Calculated properties

monoclinic In₂Rb₂As₂O in C2/m, #12, element: In by PBEsol, harmonic → root-mean-square displacement of In along one axis at 298 K by PBEsol 0.109 Å